Formula, System, Method, Remark, "Total energy of the O–H configuration with two electrons trapped nearby minus that of the hydride, both at charge -1 [eV]"
"H_i defect in amorphous In-Ga-Zn oxide, cation ratio In:Ga:Zn = 3:2:1", average over sites, HISS, "a learned potential made the glass; not checked against measurements; some of its traps are shallow in r2SCAN, and may ionise in a larger cell", -0.29
H interstitial in amorphous Ga-Zn-O (Ga:Zn = 1:2), average over sites, HISS, "a learned potential made the glass; not checked against measurements; some of its traps are shallow in r2SCAN, and may ionise in a larger cell", 0.06
H interstitial in amorphous In-Zn-O (In:Zn = 1:1), average over sites, r²SCAN, "a learned potential made the glass; not checked against measurements; some of its traps are shallow in r2SCAN, and may ionise in a larger cell", -0.40